First-principles data

r2SCAN+rVV10 gives C7H3NO4Pb (P21/c) an average atomic basin volume of lead from Bader analysis of 24.7 Å³, an average atomic basin volume of carbon from Bader analysis of 8.3 Å³, an average atomic basin volume of oxygen from Bader analysis of 16.4 Å³, an average atomic basin volume of nitrogen from Bader analysis of 12.7 Å³ and an average atomic basin volume of hydrogen from Bader analysis of 5.6 Å³. r2SCAN gives rosiaite (PbSb2O6) an average atomic basin volume of lead from Bader analysis of 22.3 Å³, an average atomic basin volume of antimony from Bader analysis of 9.2 Å³ and an average atomic basin volume of oxygen from Bader analysis of 15.3 Å³. r2SCAN gives IrPtZn4Si2 (P-6m2) an average atomic basin volume of iridium from Bader analysis of 22.5 Å³, an average atomic basin volume of platinum from Bader analysis of 22.6 Å³, an average atomic basin volume of zinc from Bader analysis of 12.3 Å³ and an average atomic basin volume of silicon from Bader analysis of 12.2 Å³. r2SCAN gives K2EuNb5O15 (Pbam, no. 55) an average atomic basin volume of potassium from Bader analysis of 18.7 Å³, an average atomic basin volume of europium from Bader analysis of 14.6 Å³, an average atomic basin volume of niobium from Bader analysis of 9.0 Å³ and an average atomic basin volume of oxygen from Bader analysis of 14.2 Å³. r2SCAN+rVV10 predicts that RuC3O3Br2 (C2/m) has an average atomic basin volume of ruthenium from Bader analysis of 13.5 Å³, an average atomic basin volume of carbon from Bader analysis of 9.5 Å³, an average atomic basin volume of oxygen from Bader analysis of 18.6 Å³ and an average atomic basin volume of bromine from Bader analysis of 35.7 Å³. r2SCAN+rVV10 gives C6H4N2O7U (C2, no. 5) an average atomic basin volume of uranium from Bader analysis of 14.8 Å³, an average atomic basin volume of carbon from Bader analysis of 7.5 Å³, an average atomic basin volume of oxygen from Bader analysis of 16.7 Å³, an average atomic basin volume of nitrogen from Bader analysis of 14.1 Å³ and an average atomic basin volume of hydrogen from Bader analysis of 3.5 Å³. r2SCAN+U predicts that Sr2CePuO6 (P2_1/c, no. 14) has an average atomic basin volume of strontium from Bader analysis of 17.2 Å³, an average atomic basin volume of cerium from Bader analysis of 15.6 Å³, an average atomic basin volume of plutonium from Bader analysis of 16.1 Å³ and an average atomic basin volume of oxygen from Bader analysis of 15.4 Å³. r2SCAN gives YPtZn11 (C2/m) an average atomic basin volume of yttrium from Bader analysis of 16.0 Å³, an average atomic basin volume of platinum from Bader analysis of 21.2 Å³ and an average atomic basin volume of zinc from Bader analysis of 14.7 Å³. r2SCAN predicts that CrPd4Cu3 (P4/mmm, no. 123) has an average atomic basin volume of chromium from Bader analysis of 10.4 Å³, an average atomic basin volume of palladium from Bader analysis of 16.2 Å³ and an average atomic basin volume of copper from Bader analysis of 11.1 Å³. r2SCAN+U gives NaCeSn2Cl8 (P-1, no. 2) an average atomic basin volume of sodium from Bader analysis of 10.1 Å³, an average atomic basin volume of cerium from Bader analysis of 20.6 Å³, an average atomic basin volume of tin from Bader analysis of 24.2 Å³ and an average atomic basin volume of chlorine from Bader analysis of 35.0 Å³. r2SCAN gives Mg4ZrPt15 (P4/mmm, no. 123) an average atomic basin volume of magnesium from Bader analysis of 4.9 Å³, an average atomic basin volume of zirconium from Bader analysis of 11.2 Å³ and an average atomic basin volume of platinum from Bader analysis of 18.4 Å³. r2SCAN+U+rVV10 predicts that K2Cu(C2O4)2·4H2O (P21/c) has an average atomic basin volume of potassium from Bader analysis of 18.9 Å³, an average atomic basin volume of copper from Bader analysis of 10.6 Å³, an average atomic basin volume of hydrogen from Bader analysis of 1.9 Å³, an average atomic basin volume of carbon from Bader analysis of 4.6 Å³ and an average atomic basin volume of oxygen from Bader analysis of 16.5 Å³. r2SCAN predicts that W3IrB3 (Cmcm, no. 63) has an average atomic basin volume of tungsten from Bader analysis of 12.9 Å³, an average atomic basin volume of iridium from Bader analysis of 15.8 Å³ and an average atomic basin volume of boron from Bader analysis of 7.6 Å³. r2SCAN predicts that RbRu(SO4)2 (C2/m, no. 12) has an average atomic basin volume of rubidium from Bader analysis of 26.3 Å³, an average atomic basin volume of ruthenium from Bader analysis of 11.9 Å³, an average atomic basin volume of sulfur from Bader analysis of 3.6 Å³ and an average atomic basin volume of oxygen from Bader analysis of 15.0 Å³. r2SCAN+rVV10 predicts that BaUI6 (Cc, no. 9) has an average atomic basin volume of barium from Bader analysis of 30.0 Å³, an average atomic basin volume of uranium from Bader analysis of 21.9 Å³ and an average atomic basin volume of iodine from Bader analysis of 51.7 Å³. r2SCAN predicts that CaLa2Cu (Cmcm, no. 63) has an average atomic basin volume of calcium from Bader analysis of 18.9 Å³, an average atomic basin volume of lanthanum from Bader analysis of 36.2 Å³ and an average atomic basin volume of copper from Bader analysis of 33.8 Å³.